Computed values

CaAu$_{2}$AgAl$_{2}$(11$\bar{2}$0) slab [P$\bar{3}$m1], 11.1 Å thin film | HSE06 | electron work function: 4.22 eV